First-principles data

We ran r²SCAN+rVV10 on K5NaO2Br2 in Amm2 and found that its enthalpy of formation is -1.54 eV/atom. We ran r²SCAN+rVV10 on C$_{14}$H$_{24}$O$_{2}$ in P2$_{1}$ and found that its enthalpy of formation is -0.24 eV/atom. We ran r2SCAN on Sc$_{3}$ZrS$_{4}$ in P2/c and found that its enthalpy of formation is -1.98 eV/atom. We ran r²SCAN+U on KMn$_{2}$Ti$_{2}$O$_{7}$ in Imm2 and found that its enthalpy of formation is -2.64 eV/atom. We ran r2SCAN on BaPd3Au2 in P6/mmm and found that its enthalpy of formation is -0.53 eV/atom. We ran r²SCAN+U on Zn$_{2}$NiSeO$_{6}$ in C2/c and found that its enthalpy of formation is -1.24 eV/atom. We ran r2SCAN on Ti$_{2}$FePd$_{9}$ in P4/mmm and found that its enthalpy of formation is -0.50 eV/atom. We ran r²SCAN+rVV10 on C4H12BrN in P4/nmm and found that its enthalpy of formation is -0.24 eV/atom. When AgSc$_{5}$Se$_{8}$ in F$\bar{4}$3m is calculated with r²SCAN+rVV10, the enthalpy of formation is -1.72 eV/atom. When YPdP in P6$_{3}$/mmc is calculated with r2SCAN, the enthalpy of formation is -1.39 eV/atom. When ZrRhIn$_{5}$ in P4/mmm is calculated with r2SCAN, the enthalpy of formation is -0.39 eV/atom. When Cs$_{3}$CoO$_{4}$ in Pnma is calculated with r²SCAN+U, the enthalpy of formation is -1.33 eV/atom.